LiUO3 [R3c] was studied in r2SCAN+U, where its U-projected spin moment magnitude from a calculation with spin-orbit coupling equals 0.86 Bohr magnetons. Within r2SCAN+U, IrCr$_2$BiO$_8$ [Cmmm] is found to have a Cr-projected spin moment magnitude from a calculation with spin-orbit coupling of 2.32 Bohr magnetons, an Ir-projected spin moment magnitude from a calculation with spin-orbit coupling of 0.59 Bohr magnetons and a total spin magnetic moment with spin-orbit coupling of 4.20 μB per formula unit. CuMnTeO6 [Pc] was studied in r2SCAN+U, where its Cu-projected spin moment magnitude from a calculation with spin-orbit coupling equals 0.77 Bohr magnetons, its Mn-projected spin moment magnitude from a calculation with spin-orbit coupling equals 2.67 Bohr magnetons and its total spin magnetic moment with spin-orbit coupling equals 2.00 μB per formula unit. Within DFT (r2SCAN), UMg$_2$Tl$_3$S$_6$ [C2/m] is found to have a U-projected spin moment magnitude from a calculation with spin-orbit coupling of 1.12 Bohr magnetons. UBaLiTe$_3$ [Cmcm] was studied in r2SCAN+rVV10, where its U-projected spin moment magnitude from a calculation with spin-orbit coupling equals 2.62 Bohr magnetons and its total spin magnetic moment with spin-orbit coupling equals 2.89 μB per formula unit. Within r2SCAN+rVV10, MnLaSb$_2$ [P4/nmm] is found to have a Mn-projected spin moment magnitude from a calculation with spin-orbit coupling of 4.15 Bohr magnetons. PuCoF$_5$ [C2/c] was studied in r2SCAN+U, where its Co-projected spin moment magnitude from a calculation with spin-orbit coupling equals 2.62 Bohr magnetons and its Pu-projected spin moment magnitude from a calculation with spin-orbit coupling equals 4.20 Bohr magnetons. Within DFT (r2SCAN), SrNpF6 [Fm-3m] is found to have a Np-projected spin moment magnitude from a calculation with spin-orbit coupling of 2.45 Bohr magnetons and a total spin magnetic moment with spin-orbit coupling of 2.88 μB per formula unit. Within r2SCAN+U+rVV10, MnTl$_2$RbI$_6$ [P1] is found to have a Mn-projected spin moment magnitude from a calculation with spin-orbit coupling of 4.53 Bohr magnetons and a total spin magnetic moment with spin-orbit coupling of 4.11 μB per formula unit. Within DFT (r2SCAN), V$_2$IrS$_4$ [C2/m] is found to have a V-projected spin moment magnitude from a calculation with spin-orbit coupling of 1.73 Bohr magnetons. Within r2SCAN+U, PuCs$_2$I$_2$Br$_4$ [C2/m] is found to have a Pu-projected spin moment magnitude from a calculation with spin-orbit coupling of 3.88 Bohr magnetons. Sr2Cu3O4I2 [I4/mmm] was studied in r2SCAN+U, where its Cu-projected spin moment magnitude from a calculation with spin-orbit coupling equals 0.63 Bohr magnetons and its total spin magnetic moment with spin-orbit coupling equals 1.00 μB per formula unit. PbBiPuO6 [P-31c] was studied in r2SCAN+U, where its Pu-projected spin moment magnitude from a calculation with spin-orbit coupling equals 1.18 Bohr magnetons. RhZn$_3$Tl$_2$F$_{12}$ [C2/m] was studied in DFT (r2SCAN), where its Rh-projected spin moment magnitude from a calculation with spin-orbit coupling equals 0.56 Bohr magnetons and its total spin magnetic moment with spin-orbit coupling equals 0.97 μB per formula unit. Within DFT (r2SCAN), Au$_{17}$Sc$_2$ [R-3m] is found to have a Sc-projected spin moment magnitude from a calculation with spin-orbit coupling of 0.30 Bohr magnetons and a total spin magnetic moment with spin-orbit coupling of 0.80 μB per formula unit. Within DFT (r2SCAN), VPu$_2$K$_3$S$_6$ [C2/m] is found to have a Pu-projected spin moment magnitude from a calculation with spin-orbit coupling of 4.34 Bohr magnetons, a V-projected spin moment magnitude from a calculation with spin-orbit coupling of 2.30 Bohr magnetons and a total spin magnetic moment with spin-orbit coupling of 11.70 μB per formula unit. Within r2SCAN+rVV10, PuCsTe$_2$ [R-3m] is found to have a Pu-projected spin moment magnitude from a calculation with spin-orbit coupling of 4.79 Bohr magnetons and a total spin magnetic moment with spin-orbit coupling of 4.86 μB per formula unit. Within DFT (r2SCAN), Co$_8$FeHf$_3$ [R3m] is found to have a Hf-projected spin moment magnitude from a calculation with spin-orbit coupling of 0.30 Bohr magnetons, a Fe-projected spin moment magnitude from a calculation with spin-orbit coupling of 3.12 Bohr magnetons and a total spin magnetic moment with spin-orbit coupling of 12.76 μB per formula unit. Pt$_8$W$_2$V [C2/m] was studied in DFT (r2SCAN), where its V-projected spin moment magnitude from a calculation with spin-orbit coupling equals 1.47 Bohr magnetons. Within r2SCAN+U, radium yttrium vanadium oxide (Ra₂YV₃O₈) [Cmmm] is found to have a V-projected spin moment magnitude from a calculation with spin-orbit coupling of 1.41 Bohr magnetons. Pd8CuAu3 [P1] was studied in DFT (r2SCAN), where its Pd-projected spin moment magnitude from a calculation with spin-orbit coupling equals 0.13 Bohr magnetons and its total spin magnetic moment with spin-orbit coupling equals 1.04 μB per formula unit. Within DFT (r2SCAN), PtFe$_4$Hf [F-43m] is found to have a Hf-projected spin moment magnitude from a calculation with spin-orbit coupling of 0.39 Bohr magnetons, a Fe-projected spin moment magnitude from a calculation with spin-orbit coupling of 2.68 Bohr magnetons, a Pt-projected spin moment magnitude from a calculation with spin-orbit coupling of 0.36 Bohr magnetons and a total spin magnetic moment with spin-orbit coupling of 10.01 μB per formula unit. AlCoPu [Amm2] was studied in DFT (r2SCAN), where its Pu-projected spin moment magnitude from a calculation with spin-orbit coupling equals 4.31 Bohr magnetons. CrFr$_2$I$_6$ [Fm-3m] was studied in r2SCAN+U+rVV10, where its Cr-projected spin moment magnitude from a calculation with spin-orbit coupling equals 3.19 Bohr magnetons. AgTl$_3$Na$_3$Cl$_8$ [C2/m] was studied in r2SCAN+rVV10, where its Ag-projected spin moment magnitude from a calculation with spin-orbit coupling equals 0.39 Bohr magnetons. VTeI [P21/m] was studied in r2SCAN+rVV10, where its V-projected spin moment magnitude from a calculation with spin-orbit coupling equals 2.05 Bohr magnetons, its Te-projected spin moment magnitude from a calculation with spin-orbit coupling equals 0.16 Bohr magnetons and its total spin magnetic moment with spin-orbit coupling equals 2.01 μB per formula unit. ZnTiSn(PO4)3 [R3c] was studied in r2SCAN+U, where its Ti-projected spin moment magnitude from a calculation with spin-orbit coupling equals 0.71 Bohr magnetons and its total spin magnetic moment with spin-orbit coupling equals 1.00 μB per formula unit. Within DFT (r2SCAN), Pt$_2$Ni$_8$Fe [C2/m] is found to have a Fe-projected spin moment magnitude from a calculation with spin-orbit coupling of 3.18 Bohr magnetons, a Ni-projected spin moment magnitude from a calculation with spin-orbit coupling of 0.81 Bohr magnetons, a Pt-projected spin moment magnitude from a calculation with spin-orbit coupling of 0.30 Bohr magnetons and a total spin magnetic moment with spin-orbit coupling of 9.61 μB per formula unit. Within r2SCAN+rVV10, RuPbCl$_6$ [C2/m] is found to have a Ru-projected spin moment magnitude from a calculation with spin-orbit coupling of 1.21 Bohr magnetons. Ti5NbSn3 [P63/mcm] was studied in DFT (r2SCAN), where its Nb-projected spin moment magnitude from a calculation with spin-orbit coupling equals 0.15 Bohr magnetons. Within r2SCAN+U, BiCr2GeO8 [Cmmm] is found to have a Cr-projected spin moment magnitude from a calculation with spin-orbit coupling of 2.18 Bohr magnetons and a total spin magnetic moment with spin-orbit coupling of 5.00 μB per formula unit. Within DFT (r2SCAN), SnAu$_4$Mn [P4/mmm] is found to have a Mn-projected spin moment magnitude from a calculation with spin-orbit coupling of 4.26 Bohr magnetons.